First-principles data

[r2SCAN+rVV10] clean wurtzite ZnO(101̄0) surface, top Zn atom (originally bonded to 3 O) carrying 2 Cl and 1 NH3 (the surface has 2 H on its O atoms), 1.34 nm² cell (remark: a state may be metastable): Bader charge of the Zn atom = 1.22 e, total ligand charge by Bader partitioning = -1.16 e, outward movement of the Zn atom = 2.16 Å, shortest zinc–surface bond length = 1.93 Å, number of unbroken bonds between the Zn atom and the surface = 1
[r2SCAN+rVV10] ZnF2(110), top Zn atom (originally bonded to 5 F) carrying 2 acac (the surface has 2 F fewer), 1.65 nm² cell (remark: a state may be metastable; crowded by its periodic images): Bader charge of the Zn atom = 1.49 e, total ligand charge by Bader partitioning = -1.30 e, outward movement of the Zn atom = 0.29 Å, shortest zinc–surface bond length = 2.01 Å, number of unbroken bonds between the Zn atom and the surface = 4